Simulation summary

rev-vdW-DF2 with HSE06 band edges predicts that interstitial Ti in Ta3N5 (space group Cmcm) (with the pure elements as reservoirs) (remark: a lower state may be missing; not checked against measurements) has a formation energy with Fermi level in mid gap of -3.37 eV and a most stable charge with Fermi level in mid gap of 4 e.
r2SCAN+rVV10 predicts that polar orthorhombic (Pca21) HfO2 ((101) film at -2% biaxial strain, uniform polarization reversal with oxygen crossing the cation planes, through Pbcm) has a mean travel of the anions relative to the cations of 0.662 Å and an effective charge of an anion over its travel of -2.03 e.
ωB97M-V//ωB97X-D3(BJ) gives the gas-phase dissociation SiH3(Me-amd) → SiH2(Me-amd) + H (Me-amd: N,N'-dimethylacetamidinato) (remark: not checked against measurements) a bond dissociation energy at 0 K of 3.91 eV.
PBE0-D3(BJ) gives the gas-phase reaction BCl2(NMe2) → BHCl2 + MeN=CH2 a magnitude of the transition state's imaginary frequency of 472 cm-1, a C-H distance in the transition state (breaking bond) of 1.841 Å, a B-N distance in the transition state (breaking bond) of 1.632 Å and a B-H distance in the transition state (forming bond) of 1.259 Å.